DFT results

r2SCAN predicts that a Ga dangling bond (backed by two As and one O) with an added Br near the Al2O3/cation-terminated In0.5Ga0.5As(001) interface (0.4 Å into In0.5Ga0.5As from interface 1 (cation-terminated top (001) face of In0.5Ga0.5As, in contact with Al2O3)) (remark: one site in one model; the site was built around H, so may be tight; a lower structure may be missing; not checked against measurements) has a defect passivation energy with a reservoir of Br2 molecules and a mid-gap Fermi level in In0.5Ga0.5As (negative for an exothermic reaction) of -1.91 eV and a passivation reaction energy (negative if exothermic) from HBr, releasing 1/2 H2, Fermi level at mid-gap of In0.5Ga0.5As of -1.38 eV.